Calculated properties

compound; space group; system; measured; theory; remark; me* [m₀]
K3Cu3As2; R-3m, no. 166; (0001) biaxial strain, ε = -3%; -; GLLB-SC; -; 0.41
CSiO4; Imm2, no. 44; -; -; PBEsol+U; -; 0.68
InGaZnO4; R3m; +1% uniaxial strain along [11-20]; unstrained InGaZnO4 (amorphous): electron mass 0.34 m_e; AM05; -; 0.19
HfZrN2Br2; -; 2D slab; -; r2SCAN; -; 0.56
Li2ZnSnSe4; I-4, no. 82; -; -; PBEsol; -; 0.23
MgSiO3; C2/m, no. 12; -; -; LDA; -; 0.39
ordered BeI1.25Br0.75; P1, no. 1; (001) biaxial strain, ε = -1.5%; -; LDA; -; 0.45
Rb2Te; P63/mmc; -; -; vdW-DF-cx; -; 0.23
GaSe; -; 2D slab, uniaxial ε = +1.5% along the shortest lattice translation; -; PBEsol; -; 0.15
Ba2ZrTiO6; P4/mmm, no. 123; biaxially strained by +3% in the (001) plane, cell otherwise fixed; -; PBEsol; doubtful; 0.72
In5GaP6; Pm, no. 6; -; -; LDA; -; 0.06
Zn4InScO7; P6_3/mmc, no. 194; (0001) biaxial strain, ε = +1%; -; PBE; -; 0.20
BeLa2Sb2Te; P-6m2, no. 187; 6 GPa; -; r2SCAN; -; 0.47
MgCaCl4; P2/m; -; -; GLLB-SC; -; 0.53
PbMg2SeTe2; Imm2, no. 44; -; -; PW91; doubtful; 0.35
ordered W0.5Mo0.5O3; Cmm2, no. 35; uniaxial strain ∥ [001]: +1.5%; -; PBE; doubtful; 0.39
senarmontite (Sb2O3); -; -; -; rev-vdW-DF2; -; 0.56
ordered Sn0.25Si0.75O2; C2, no. 5; -; -; PBEsol; -; 0.75
ordered Hf0.75Ti0.25O2; C222, no. 21; -; -; PBE; -; 1.01
ScBi2FeO6; R3, no. 146; (0001) biaxial strain, ε = +1%; -; PBEsol; "not the ground state; doubtful"; 3.56
β-Li3AsO4; -; -; -; LDA; -; 0.60
NaNbSe2; P6_3/mmc, no. 194; (0001) biaxial strain, ε = -2.4%; -; PBE; -; 0.45
CaPbHf2O6; Amm2; -; -; PBEsol; -; 0.75
ZnSn3O4; P4mm, no. 99; 4.5 GPa; -; r2SCAN+rVV10; -; 0.45